ωB97X-D3(BJ) predicts that the protonolysis reaction IrCl3 + HN(CH3)2 → Ir(N(CH3)2)Cl2 + HCl in the gas phase has a Ir-Cl distance (reacting bond in the first reactant) of 2.18 Å, a Ir-Cl Mayer bond order (reacting bond in the first reactant) of 1.14, a Hirshfeld charge on the Ir in the first reactant of 0.28 e, a H-N distance (reacting bond in the second reactant) of 1.01 Å and a H-N Mayer bond order (reacting bond in the second reactant) of 0.98.

ωB97X-D3(BJ) gives the reactant-side complex (gas-phase ligand exchange, IrCl3 + Al(C2H5)3 → Ir(C2H5)Cl2 + Al(C2H5)2Cl) (triplet state) a Ir-Cl distance (bond that the reaction breaks) of 2.33 Å, a Ir-Cl Mayer bond order (bond that the reaction breaks) of 0.56, a Al-C distance (bond that the reaction breaks) of 2.44 Å, a Al-C Mayer bond order (bond that the reaction breaks) of 0.44, a Ir-C distance (bond that the reaction forms) of 3.39 Å and a Ir-C Mayer bond order (bond that the reaction forms) of 0.02.